stephanite (Ag5SbS4) | DFT-r2SCAN (remark: signs depend on the cell's orientation) | second-order nonlinear coefficient d33: -29.9 pm/V | second-order nonlinear coefficient d32: -20.9 pm/V | second-order nonlinear coefficient d31: -5.59 pm/V
LiBaB3S6 in Cc | DFT-r2SCAN (remark: signs depend on the cell's orientation) | second-order nonlinear coefficient d12: 5.92 pm/V | second-order nonlinear coefficient d11: -4.54 pm/V | second-order nonlinear coefficient d32: -1.58 pm/V | second-order nonlinear coefficient d33: 1.22 pm/V | second-order nonlinear coefficient d13: 0.21 pm/V | second-order nonlinear coefficient d31: 0.04 pm/V